Calculations on bis(cyclopentadienyl)dimethylhafnium adsorbed on a full inhibitor layer of acetic acid (bound by AcOH + OH* → C2H3O2* + H2O; 3.4 per nm²), less one molecule per cell, on a-SiO2 with a surface OH coverage of 4.1 per nm² (1.45 nm² periodic slab model) with rev-vdW-DF2//r2SCAN+rVV10 (remark: not checked against measurements; one patch of a glass that a learned potential made; the slab has a lower form) yield an energy of molecular adsorption, with negative values meaning bound of -0.69 eV.